{"compound": "InGaZnO4 in a low-density amorphous state at 5.53 g/cm³", "system": "O atom (neighbours Ga at 1.82 Å (which has 4 O), Ga at 1.89 Å (5 O), Zn at 2.01 Å (5 O)), pristine, quenched model 6", "method": "LAK ΔSCF on r2SCAN geometries", "remark": "not checked against measurements; a learned potential made the glass", "XPS chemical shift ΔEb of the O 1s level relative to its mean in the defect-free film [eV]": -0.25}